Simulation summary

GeSiO4 [C2221], -0.5% biaxial strain in the (010) plane; GGA-PBEsol; lattice constant a 7.030 Å; lattice constant b 7.080 Å; lattice constant c 6.972 Å; density 3.153 g/cm³; mean distance to the nearest neighbour 1.648 Å; shortest distance from Si to its first shell of neighbours 1.628 Å
AuO<sub>2</sub> [Fm-3m, no. 225]; LDA; formation energy 0.24 eV/atom
NaHgP [P4/nmm, no. 129]; MACE-MPA-0 (machine-learned potential); volume 23.7 Å³/atom
NiBe [Pm-3m]; GGA-PBE; volume 8.9 Å³/atom
ordered Ga<sub>0.5</sub>Al<sub>0.5</sub>N [R3m, no. 160]; GGA-PBE; volume 11.3 Å³/atom
Na<sub>2</sub>Be<sub>2</sub>O<sub>3</sub> [P2<sub>1</sub>/c, no. 14], shear strain of +3.38% between the [001] and [010] directions; GGA-PBEsol; energy relative to the unstrained cell 2.721 meV/atom; shear stress 2.867 GPa
KTlBr<sub>2</sub> [P-3m1, no. 164]; GGA-PBE; formation energy -1.37 eV/atom
Zn4KSbO3 [P-6m2]; MACE-MPA-0 (machine-learned potential); elastic constant C44 20.80 GPa
NiAu<sub>2</sub>InSn [P3m1, no. 156], at 4.5 gigapascals; GGA-PBE; lattice constant a 4.426 Å; lattice constant c 5.777 Å; density 11.63 g/cm³; mean distance to the nearest neighbour 2.717 Å; shortest distance from Au to its first shell of neighbours 2.712 Å; longest distance from Au to its first shell of neighbours 3.220 Å
LaAgO3 [Pm-3m]; revPBE; formation energy -1.39 eV/atom
ZrTiWSi<sub>6</sub> [P2, no. 3]; PET-OMAD-S (machine-learned potential); lowest optical phonon at the zone centre (negative if imaginary) 127.0 cm⁻¹
Sb2S2Te [I4/mmm], at 3 GPa; GGA-PBE; volume 24.4 Å³/atom